DFT results

## CCHCHC(C)C* → CCHCHCC* + C* on Ir(211)
harmonic transition-state theory on optB88-vdW//rev-vdW-DF2 results
remark: the same calculation in rev-vdW-DF2 missed its lab check on barriers
log10 of the forward rate constant in s⁻¹ (200 °C): -2.2
log10 of the forward rate constant in s⁻¹ (300 °C): 0.6
log10 of the forward rate constant in s⁻¹ (400 °C): 2.6
log10 of the backward rate constant in s⁻¹ (300 °C, per site at unit coverages): 0.8

## *CCHCH2CO + *O → *CCHCHCO + *OH on Ru(0001)
harmonic transition-state theory on rev-vdW-DF2 results
remark: this method missed its lab check on barriers
log10 of the forward rate constant in s⁻¹ (200 °C, per site at unit coverages): 0.9
log10 of the forward rate constant in s⁻¹ (300 °C, per site at unit coverages): 3.1
log10 of the forward rate constant in s⁻¹ (400 °C, per site at unit coverages): 4.6
log10 of the backward rate constant in s⁻¹ (300 °C, per site at unit coverages): 5.1

## decomposition of surface-bound CH2CHCHCCH2 to surface-bound CH2CCHCCH2 and hydrogen adatom on Mo(111)
harmonic transition-state theory on r2SCAN+rVV10//rev-vdW-DF2 results
remark: the same calculation in rev-vdW-DF2 missed its lab check on barriers
log10 of the forward rate constant in s⁻¹ (200 °C): 9.4
log10 of the forward rate constant in s⁻¹ (300 °C): 10.0
log10 of the forward rate constant in s⁻¹ (400 °C): 10.5
log10 of the backward rate constant in s⁻¹ (300 °C, per site at unit coverages): 6.8
log10 of the reaction probability per collision from the gas (300 °C): 0.0

## the reaction CH3N(CH2)NH2* → CH3N(CH)NH2* + H* on Rh(111)
harmonic transition-state theory on optB88-vdW//rev-vdW-DF2 results
remark: the same calculation in rev-vdW-DF2 missed its lab check on barriers
log10 of the forward rate constant in s⁻¹ (200 °C): 6.9
log10 of the forward rate constant in s⁻¹ (300 °C): 8.0
log10 of the forward rate constant in s⁻¹ (400 °C): 8.8
log10 of the backward rate constant in s⁻¹ (300 °C, per site at unit coverages): 7.0

## dissociation of CH3NCH2* into CH3NCH* and H* on Si-terminated hexagonal MoSi2(10-11)
harmonic transition-state theory on r2SCAN+rVV10//rev-vdW-DF2 results
remark: the same calculation in rev-vdW-DF2 missed its lab check on barriers
log10 of the forward rate constant in s⁻¹ (200 °C): 3.7
log10 of the forward rate constant in s⁻¹ (300 °C): 5.4
log10 of the forward rate constant in s⁻¹ (400 °C): 6.6
log10 of the backward rate constant in s⁻¹ (300 °C, per site at unit coverages): 3.4
log10 of the reaction probability per collision from the gas (300 °C): 0.0

## formation of adsorbed EtCp and SiCl3 from adsorbed cyclo[C(CH2CH3)(SiCl3)CHCHCHCH] on silicon-terminated IrSi(011) (axis convention b < a < c)
harmonic transition-state theory on RPBE//rev-vdW-DF2 results
remark: only an estimate, as no saddle converged
log10 of the forward rate constant in s⁻¹ (200 °C): -0.6
log10 of the forward rate constant in s⁻¹ (300 °C): 2.1
log10 of the forward rate constant in s⁻¹ (400 °C): 4.1
log10 of the backward rate constant in s⁻¹ (300 °C, per site at unit coverages): -7.2
log10 of the reaction probability per collision from the gas (300 °C): -17.3

## CH3C(N)NC* dissociation into CH3CN* and CN* on the Al/Co-terminated CoAl(110) surface
harmonic transition-state theory on r2SCAN+rVV10//rev-vdW-DF2 results
remark: the same calculation in rev-vdW-DF2 missed its lab check on barriers; the energy of spin polarization is rev-vdW-DF2's; the program warned about an electronic state; the slab's lower magnetic state isn't used
log10 of the forward rate constant in s⁻¹ (200 °C): 4.9
log10 of the forward rate constant in s⁻¹ (300 °C): 6.3
log10 of the forward rate constant in s⁻¹ (400 °C): 7.3

## decomposition of surface-bound CH3N to surface-bound CH2N and hydrogen adatom on Cu(111)
harmonic transition-state theory on rev-vdW-DF2 results
remark: this method missed its lab check on barriers
log10 of the forward rate constant in s⁻¹ (200 °C): 2.7
log10 of the forward rate constant in s⁻¹ (300 °C): 4.5
log10 of the forward rate constant in s⁻¹ (400 °C): 5.7
log10 of the backward rate constant in s⁻¹ (300 °C, per site at unit coverages): 5.8